## CaMgCu2Sb2 [P-3m1]
DFT-r2SCAN results
energy of formation: -0.51 eV per atom

## Co5Pd [No. 164], in the Ir5Pd lattice
DFT-r2SCAN results
mean distance to the nearest neighbour: 2.672 Å
mean distance from the Co site to its 12 nearest neighbours: 2.716 Å

## GaInS3 [No. 36], (010)-plane biaxial strain: -1.2%
r2SCAN+D3(BJ) results
volume: 21.9 Å³ per atom

## CoFe2Mn3Ni2 [No. 160], in the Fe2CoPd3Ni2 lattice
DFT-PBEsol results
remark: doubtful
net moment: 1.41 μB per atom

## Ca2CoRh3 [No. 166]
DFT (LDA) results
net moment: 0.25 μB per atom

## LaSeTeTl [No. 187], (0001)-plane biaxial strain: -1.6%
mBEEF results
energy relative to the unstrained cell: 3.765 meV/atom
mean in-plane stress, positive in tension: -1.007 GPa

## CoNb6 [I4/mmm], +1.5% uniaxial strain along [001]
WC results
density of states within about 0.2 eV of the Fermi level: 1.111 states/eV per atom

## ordered Hg0.4Zn0.6S0.2Se0.8 [No. 160]
Stillinger-Weber (force field) results
shear modulus (Hill average): 25.98 GPa
Young's modulus (Hill average): 68.72 GPa
elastic constant C11: 106.3 GPa
elastic constant C12: 48.58 GPa
elastic constant C13: 42.79 GPa
elastic constant C33: 100.2 GPa

## Sr2LuAsO6 [C2/m]
HLE16 results
remark: doubtful
hole mass (harmonic mean over directions): 2.049 m_e

## Co3CuIn4 [No. 156]
r2SCAN+rVV10 results
remark: doubtful
density of states within about 0.2 eV of the Fermi level: 0.708 states/eV per atom
spin polarisation near the Fermi level: -57.05 %

## Al3BInP5 [No. 8]
DFT-PBEsol results
mean electron mass: 0.44 electron masses

## CdO6Sc2Sn [No. 146], +1% uniaxial strain parallel to [0001]
DFT-HSE06 results
calculated smallest direct gap: 4.269 eV
median energy of the optical transitions: 9.417 eV

## FeGa2Ti2 [No. 127]
DFT-r2SCAN results
net moment: 0.24 μB per atom

## Pb2SSe2Sn [No. 164]
DFT-r2SCAN results
calculated band gap: 0.28 eV

## BaNbO6Sb [No. 149]
WC results
mean electron mass: 0.66 electron masses

## TiAg2Al [P4/mmm]
EAM (force field) results
remark: doubtful: it relaxed to a cell whose proportions differ from the given one's by over 8%
bulk modulus: 102 GPa

## AuInSn4 [I-4m2]
BEEF-vdW results
volume: 27.9 Å³ per atom

## ZnS [P63mc], +2% biaxial strain in the (0001) plane
DFT-r2SCAN results
lattice constant a: 3.886 Å
lattice constant c: 43.05 Å
density: 4.024 g/cm³
mean distance to the nearest neighbour: 2.338 Å
shortest distance from Zn to its first shell of neighbours: 2.337 Å
longest distance from Zn to its first shell of neighbours: 2.364 Å
observed: unstrained ZnS (wurtzite, P63mc): density 4.102 g/cm³

## HfZrFe4 [P-3m1]
DFT-HSE06 results
energy of formation: -0.17 eV per atom

## chalcopyrite GeP2Zn [No. 122], (110)-plane biaxial strain: -1.5%
WC results
remark: doubtful
mean electron mass: 0.37 electron masses

## AsRuSe [No. 4], biaxially strained by +3% in the (001) plane, cell otherwise fixed
DFT-HSE06 results
mean distance to the nearest neighbour: 2.456 Å
shortest distance from Se to its first shell of neighbours: 2.426 Å
longest distance from Se to its first shell of neighbours: 2.640 Å

## BaO3Zn2 [No. 71]
optB88-vdW results
bulk modulus: 119 GPa

## Ca5N2SSe [No. 8]
DFT-HSE06 results
energy of formation: -1.37 eV per atom

## ordered GeS0.2Se0.6Te0.2 [No. 160]
SevenNet-l3i5 (machine-learned potential) results
remark: doubtful: it relaxed to a cell whose proportions differ from the given one's by over 8%
bulk modulus: 29 GPa

## Co2NiPd [No. 11]
DFT-PBEsol results
volume: 11.6 Å³ per atom

## B2BaGa2S7 [No. 155]
DFT-HSE06 results
energy of formation: -0.81 eV per atom

## BeMnS4Zn2 [No. 121], in the MgBeZn2S4 lattice
DFT-HSE06 results
largest spin moment on one atom: 4.462 μB
median energy of the optical transitions: 8.053 eV

## MgPb2S4Sn [No. 166]
DFT-HSE06 results
density: 5.981 g/cm³
mean distance to the nearest neighbour: 2.836 Å
lattice constant a: 4.046 Å
lattice constant c: 40.29 Å
mean distance from the Mg site to its 6 nearest neighbours: 2.708 Å

## Hf2Nb3Te4 [No. 8]
HISS results
calculated band gap: 0.00 eV

## CoCu [No. 164]
EAM (force field) results
lowest optical phonon at the zone centre (negative if imaginary): 59.09 cm⁻¹

## Co3TiW [No. 9]
PET-OMat-S (machine-learned potential) results
lowest optical phonon at the zone centre (negative if imaginary): 71.52 cm⁻¹

## W2V2STe7 [P3m1], +2% biaxial strain in the (0001) plane, other dimensions held
rev-vdW-DF2 results
calculated band gap: 0.00 eV